Calculated properties

* NbB/AlGaAs2(001) metal-semiconductor junction: r²SCAN interfacial energy γ 1.55 J/m²
* TiSi2(001) (Fddd) on top of InPS4(100): r2SCAN+rVV10 smallest cross-interface atomic separation 2.21 angstrom, dipole potential step across the interface -1.89 eV
* Co(0001) on AlN(11−20) (wurtzite structure): r2SCAN+rVV10 (remark: this method failed its lab check) work of separation 2.18 J/m², W_ad (capped at 2γ_metal) 2.18 J/m², contact angle θ 98 degrees
* Fd-3m Pd13Te3(100) on Pm-3m Ti3AlN(100): r2SCAN+rVV10 work of separation 4.15 J/m², smallest cross-interface atomic separation 2.44 angstrom, contact potential difference Φ(Pd13Te3) − Φ(Ti3AlN) 0.56 eV
* Mo(110) on Nb2O5(110) (B-type pentoxide structure): r2SCAN+rVV10 equilibrium interface separation d_eq 1.38 angstrom
* Mg2Y/AlN(10-10) metal-semiconductor junction: r2SCAN with HSE06 band edges (remark: this method failed its lab check) n-SBH 2.14 eV, p-SBH 3.47 eV
* TiRe on InGaAs2(001): r2SCAN with HSE06 band edges (remark: this method failed its lab check) n-SBH -0.22 eV, p-SBH 0.74 eV
* Ca4Bi2O(001) covered by Mo3Si(100): r2SCAN+rVV10 with HSE06 band edges (remark: this method failed a lab check: a barrier's change between two metals on one substrate) n-SBH 1.38 eV, p-SBH -0.45 eV
* Ni2Ge/BAs(110) metal-semiconductor junction: r²SCAN interfacial energy γ 1.27 J/m²
* Fdd2 PdF4(110) on R-3 CrBr3(0001): r2SCAN+rVV10 work of separation 0.28 J/m², smallest cross-interface atomic separation 2.84 angstrom, dipole potential step across the interface 2.23 eV
* Cu(111) on top of Ta-terminated tungsten carbide-type TaN(10−12): r2SCAN+rVV10 work of separation 3.70 J/m², W_ad (capped at 2γ_metal) 3.70 J/m², contact angle θ 4 degrees, equilibrium interface separation d_eq 1.89 angstrom
* ScRh3(100) on top of Ti8C5(01-12): r2SCAN+rVV10 work of separation 4.39 J/m², smallest cross-interface atomic separation 2.03 angstrom, contact potential difference Φ(ScRh3) − Φ(Ti8C5) 1.29 eV
* Mo2C(101) on top of BaNiF6(11-20): r2SCAN+rVV10 smallest cross-interface atomic separation 1.96 angstrom, dipole potential step across the interface -3.07 eV
* RuO2/β-Ga2O3(100) metal-semiconductor junction: r²SCAN interfacial energy γ 1.44 J/m²
* SrSi/Si(001) metal-semiconductor junction, with Bi segregation: r²SCAN interfacial energy γ 0.41 J/m²
* MgAl2O4(110) covered by Co2FeAl(110): r2SCAN+rVV10 with HSE06 band edges (remark: this method failed a lab check: a barrier's change between two metals on one substrate) n-SBH 3.34 eV, p-SBH 3.93 eV